DFT results

We ran HSE06 on Ag2NiY3 (space group P4/mmm) and found that its theoretical bandgap is 0.00 eV.

We ran HSE03 on Li (space group Im-3m) and found that its theoretical bandgap is 0.00 eV. In experiments on Li (Im-3m), the band gap is 0 eV (bcc, a metal, no gap).

When InAlWS6 (space group P-31c) is calculated with LDA, the theoretical bandgap is 0.00 eV.

We ran AM05 on Co3GeSi (space group Cmcm) and found that its theoretical bandgap is 0.00 eV.

We ran HSE06 on TiCaP2O8 (space group C2/m) and found that its theoretical bandgap is 4.07 eV.

We ran HSE06 on CrMn2AlB4 (space group Pmmm) and found that its theoretical bandgap is 0.00 eV.

When Na4ZnP2 (space group R-3m) (on the lattice of Na4ZnAs2) is calculated with PBEsol+U, the theoretical bandgap is 0.64 eV.

When SnGa2I6 (space group R3) is calculated with r2SCAN, the theoretical bandgap is 2.27 eV.

When RuV7 (space group I4/mmm) (ε = -4.5% along [001], all other strain components zero) is calculated with SOGGA11, the theoretical bandgap is 0.00 eV.

When Al2NP (space group Pmma) is calculated with LDA (remark: doubtful: the cells may differ in a second way, such as a distortion that only some of them made, so their differences needn't come from the stated change), the theoretical bandgap is 0.27 eV.

When Zn2Cd3Se4Te (space group R3m) is calculated with BEEF-vdW, the theoretical bandgap is 0.00 eV.

We ran HSE06 on ScZr2Au3Al3 (space group Amm2) (+1% biaxial strain in the (001) plane) and found that its theoretical bandgap is 0.00 eV.